Simulation summary

Crystal & System & Theory & Result \\
\hline
encounter complex for gas-phase conversion of TaH$_{2}$Br$_{3}$ and BH$_{3}$ into TaH$_{3}$Br$_{2}$ and BH$_{2}$Br by ligand exchange & 2S+1 = 1 & ωB97X-D3(BJ) & length of the Ta–Br bond that is cleaved in the reaction 2.46 Å; Mayer bond order of the Ta–Br bond broken in the reaction 1.18; length of the B–H bond that is cleaved in the reaction 1.26 Å; Mayer bond order of the B–H bond broken in the reaction 0.63; separation of the tantalum and hydrogen atoms between which the reaction forms a bond 2.00 Å; tantalum-hydrogen bond order from Mayer analysis for the bond that the reaction forms 0.32 \\
the transition state of the gas-phase protolysis TaBr3F2 + HF → TaBr2F3 + HBr & singlet path & ωB97X-D3(BJ) & distance between the Ta and Br atoms of the bond being broken 2.75 Å; Mayer bond order of the scissile tantalum–bromine bond 0.51; distance between the H and F atoms of the bond being broken 1.24 Å; Mayer bond order of the scissile hydrogen–fluorine bond 0.34; forming Ta–F bond length 2.07 Å; Mayer bond order of the incipient Ta···F bond 0.58 \\
product complex for the gas-phase abstraction reaction TaBr$_{5}$ + GeH$_{3}$ → TaBr$_{4}$ + GeH$_{3}$Br & multiplicity: doublet & ωB97X-D3(BJ) & length of the Ta–Br bond that is cleaved in the reaction 2.79 Å; Mayer bond order of the Ta–Br bond broken in the reaction 0.39; separation of the germanium and bromine atoms between which the reaction forms a bond 2.35 Å; germanium-bromine bond order from Mayer analysis for the bond that the reaction forms 0.85 \\